| Compound | System | Method | Remark | Result |
|---|---|---|---|---|
| amorphous InGaZnO4 of low density (4.75 g/cm³) | O atom (bonded to 1 In and 2 Ga; 2.64 Å from the defect) at an O vacancy holding one H (charge -1; as H on metal; the missing O was bonded to 2 In and 1 Ga; nearest metals Ga at 1.6 Å, In at 2.3 Å, Ga at 3.3 Å, In at 3.6 Å and In at 3.7 Å) | HSE06 on r2SCAN geometries | such values missed their lab check; a learned potential made the glass; metals trap two of the electrons, and in HSE06 such forms are almost never as stable as charge +1 | ¹⁷O quadrupole coupling C_Q (eQV_zz/h) 5.61 MHz |
| reaction chain-C6* → 2 CCC* on Al/Co-terminated CoAl(110) | chain-C6: a chain of bare carbon atoms | harmonic transition-state theory on rev-vdW-DF2 | this method missed its lab check on barriers; the program warned about an electronic state | log10(k_rev/s⁻¹) at 300 °C, per site at unit coverages -0.7 |
| Rh(CH2CHCH) adsorbed on Rh(211) | - | rev-vdW-DF2 | this method missed its lab check | formation energy w.r.t. Rh(s) + CH4(g) + H2(g) 2.31 eV |
| alpha-quartz SiO2 | silicon vacancy defect, N↑ − N↓ equivalent to 0 μB at q = -2 and 1 μB at q = -3 | DD-r2SCAN | a lower electronic state was found; an unsure charge correction; such values missed their lab check | E_abs for electron photoemission to the conduction band from q = -3 (vertical) 8.51 eV; vertical luminescence energy for valence-band hole capture, initial defect charge -3 2.07 eV |
| fcc-Ir(111) with post-deposition-annealed F, 7.8 atoms/nm² placed at random | arithmetic mean, n = 2 samples, simulation cell 102 Å² in area | r²SCAN | - | average Ir–F bond length between deposited atoms and the substrate 2.00 Å |
| B2H6 on NH2/NH-covered amorphous Si3N4 (4.3 and 4.3 per nm², respectively) | molecular adsorbate, areal density 0.86 nm⁻² | r2SCAN+rVV10 | one small patch, and a learned potential made the glass; the surface is metastable, as it has a lower form; at best metastable, as a reacted form is lower in r2SCAN+rVV10 | E_def(surface) 0.02 eV; adsorbate distortion energy 0.01 eV; interaction energy of the deformed adsorbate and surface -0.42 eV; non-local dispersion part of the adsorption energy -0.22 eV |
| gas-phase reaction IrCl2 → IrCl + Cl | - | ωB97M(2)//PBE0-D3(BJ) | not checked against measurements; spin-orbit coupling is treated only roughly | bond-breaking enthalpy at 298 K 396.0 kJ/mol |
| free-standing brookite TiO2 nanosheet with (100) faces and 6 cation layers | indexed using lattice parameters 9.2, 5.4 and 5.1 Å, applied biaxial strain of +2%, nothing adsorbed | HSE06 on r2SCAN+rVV10 geometries | not checked against measurements; these methods wrongly put other TiO2 phases below rutile | energy relative to the bulk rutile (P42/mnm) phase without strain 230.1 meV per cation; energy of the equally strained crystal that it was cut from relative to the bulk rutile (P42/mnm) phase without strain -14.2 meV per cation |